NiFeN [#123] | DFT-r2SCAN | magnetic moment 0.96 μB per atom
CdZn2Te3 [#9] | r2SCAN+rVV10 and r2SCAN | frequency of the strongest IR mode 174 1/cm | intensity of the strongest IR band 169 km/mol | total intensity of the IR-active modes 797 km/mol | highest infrared-active longitudinal optical mode frequency 200 1/cm